molybdenite (MoS2) (P6_3/mmc) was studied in r²SCAN+rVV10, where its energy barrier for interlayer sliding equals 2.47 meV Å⁻² and its sliding energy barrier (higher value if there are two interlayer gaps) equals 2.47 meV Å⁻².
Bi2S3 (R-3m) was studied in r²SCAN+rVV10, where its energy barrier for interlayer sliding equals 2.11 meV Å⁻² and its sliding energy barrier (higher value if there are two interlayer gaps) equals 2.11 meV Å⁻².
Ga2NiS4 (P-3m1) was studied in r²SCAN+rVV10, where its energy barrier for interlayer sliding equals 1.50 meV Å⁻² and its sliding energy barrier (higher value if there are two interlayer gaps) equals 1.50 meV Å⁻².
Within optB86b-vdW, NSr2 (R-3m) is found to have an energy barrier for interlayer sliding of 0.71 meV Å⁻² and a sliding energy barrier (higher value if there are two interlayer gaps) of 0.71 meV Å⁻².